DFT results

Compound, Space group, Case, Method, Remark, Result
oxygen vacancy with 2 incorporated hydrogen atoms near the interface of amorphous La2O3 on amorphous HfO2, -, 0.5 Å from interface 1 on the amorphous HfO2 side, hybrid DFT (HSE06), one site in one model, net spin moment (charge state +2) 0.00 μB
cubic ordered In0.25Al0.75P, P-43m, "interstitial titanium atom, atomically ordered alloy", DD-RSH-CAM, -, "distance from the Ti atom to its nearest neighbour, P (charge +3) 2.36 Å; distance from the Ti atom to its nearest neighbour, Al (charge +2) 2.64 Å; distance from the Ti atom to its nearest neighbour, Al (charge +1) 2.60 Å"
SiH3SiHSiH3 on Si-terminated tetragonal WSi2(112) with 18.5 preadsorbed W atoms per nm², -, A = 1.24 nm², RPBE//rev-vdW-DF2, the same calculation in rev-vdW-DF2 missed its lab check on clean surfaces; an adsorbate has partly split; an adsorbed state may be short-lived; the layer is metastable, formation energy (against SiH4(g) and H2(g)) -4.18 eV; change in adsorption energy from the clean surface (positive if weaker) -3.86 eV
Mn on the Cu site at the CSL interface between Al-terminated θ-CuAl2(001) and N-terminated TaN(0001) in the WC structure, -, "Γ = 1/1.08 atoms/nm², 3:15 interface supercell, twisted by 15°, TaN lattice strained 0.1% and -3.7%", RPBE, "not checked against measurements; an idealized interface, with no sites tried inside the TaN", segregation energy from a substitutional site in bulk CuAl2 (negative if bound) (most stable site) -0.26 eV
first transition state (TS1) for breaking the Si-N bond of the Si3N4 model cluster Si(OH)3-NH2 with HF2⁻(aq), -, "4 further explicit waters, etchant at 1 mol/L, associative path; at this point: Si-F forms", B3LYP-D4/C-PCM, -, Si-N distance (bond to the leaving group) 1.879 Å; magnitude of the imaginary frequency 126 cm-1; Si-F distance (forming bond) 2.413 Å; angle between the forming bond and the bond to the leaving group 176 degrees
glassy HfOF2, -, "reaction HfBr4* → Hf vacancy + HfBr4(g) at a top Hf atom (originally bonded to 6 F), cell area 1.39 nm²", r²SCAN+rVV10, not checked against measurements; a state may be metastable; one site of one small amorphous model, desorption energy of the etch product 2.29 eV
Al0.25Ga0.75N/GaN(0001) with the Al0.25Ga0.75N coherently strained to the substrate, -, Al atom (bonded to 3 N at 1.81 Å; 2.4 Å from the defect's centre; 3.4 Å into the Al0.25Ga0.75N from the interface at the N face (000-1) of GaN) at an N vacancy (charge +3; 4.1 Å into the Al0.25Ga0.75N from the interface at the N face (000-1) of GaN) in a stack, hybrid DFT (HSE06), one small model of the interface; the alloy is an ordered stand-in, intrinsic-atomic-orbital (IAO) charge of Al (ground state) 1.12 e
In2O3 in the amorphous phase, -, "In atom (neighbours O at 2.06, 2.14, 2.16 and 2.18 Å; H at 1.88 Å; nearest metal In at 3.21 Å; 1.88 Å from the defect) at an O vacancy holding one H (charge +1; as H on metal; the missing O was bonded to 4 In; nearest metals In at 1.9 Å, In at 2.2 Å, In at 2.2 Å, In at 2.7 Å and In at 3.4 Å)", r²SCAN ΔSCF, "not checked against measurements; a learned potential made the glass; without the cell's charged background, about 0.2 eV higher per unit of positive charge", core-level In 3d binding-energy shift (relative to its element's mean in the defect-free film) 0.29 eV
the gas-phase oxidative addition Ru(CO)4 + HBr → RuHBr(CO)4, -, -, ωB97X-D3(BJ), -, Hirshfeld charge on the Ru in the first reactant 0.13 e; Br-H distance (reacting bond in the second reactant) 1.42 Å; Br-H Mayer bond order (reacting bond in the second reactant) 0.99; Hirshfeld charge on the Br in the second reactant -0.10 e
"Si-doped InAlP2 (P-4m2, 1.4×10²¹ cm⁻³, 12.5% of Al sites substituted)", -, "ordered alloy, neutral dopants in a periodic supercell, undoped r2SCAN lattice parameters, without SOC", DFT (r2SCAN), not checked against measurements, Fermi level above the conduction band edge (undoped host with as many electrons in rigid bands) 0.377 eV; density of states at the Fermi level (undoped host with as many electrons in rigid bands) 7.2e+21 per eV per cm³
CO* elimination from Rh(acac)(CO)2* to Rh(acac)(CO)* on Rh(211) precovered by 4.5 Si per nm², -, "1.78 nm² cell, acac: acetylacetonate", rev-vdW-DF2, this method missed its lab check on clean surfaces' barriers; it binds differently on the clean surface, "energy of the transition state less that on the clean surface, both relative to the gas 1.19 eV"
"SiHI2(ads) → SiI2(ads) + H(ads) on HfSi(210) (Si termination, b < c < a setting)", -, -, harmonic transition-state theory on rev-vdW-DF2, this method missed its lab check on barriers; an adsorbate has partly split, log10 of the forward rate constant in s⁻¹ (200 °C) 8.9; log10 of the forward rate constant in s⁻¹ (300 °C) 9.7; log10 of the forward rate constant in s⁻¹ (400 °C) 10.3
"3-atom Sb cluster on clean Si(100), p(2×2) asymmetric-dimer reconstruction", -, without surface reaction, rev-vdW-DF2, the same calculation in r2SCAN+rVV10 missed its lab check, energy of the heaped or upright form less the flat-lying form 0.48 eV
bare Ru(0001) surface, -, "band of the C-C stretch of CH bonded to two C and Ru (mixed with the bend of CH bonded to two C and Ru; the 3rd highest in wavenumber of 4 such; one mode per cell) at the reacting site after the step aniline → NHPh* + H* (aniline dissociates at a bond to H), simulation cell of 1.0 nm²", DFT-PBEsol, not checked against measurements; the product may have lower forms, "infrared intensity (per cell, field normal to the surface) 0.0 km/mol"
amorphous InGaO_x (In/Ga = 1/2), -, "Ga atom (bonded to 4 O; 4.00 Å from the defect) at interstitial H (charge -1; as H on metal; nearest metals Ga at 1.5 Å, In at 2.7 Å, Ga at 2.8 Å, Ga at 3.5 Å and Ga at 3.6 Å)", LAK on r²SCAN geometries, "such values missed their lab check; a learned potential made the glass; usually not the lowest form at this charge; includes a lasting rearrangement of the glass; the sign means little, as η is near 1", quadrupole coupling C_Q of ⁷¹Ga -21.3 MHz
"SiO2(101) (α-cristobalite, 4.9 single silanols/nm²)", -, "band of the C-H stretch of CH bonded to two C and Ru (the higher in wavenumber of 2 such; one mode per cell) at the reacting site after the step Ru(chd)(CO)3 → Ru(chd)(CO)2* + CO (chd = 1,3-cyclohexadiene), simulation cell of 1.6 nm²", r²SCAN+rVV10, the product may have lower forms, mean length of the stretching bonds 1.084 Å; Cartesian force constant between the bond's two atoms (along the bond) 32.8 eV/Å²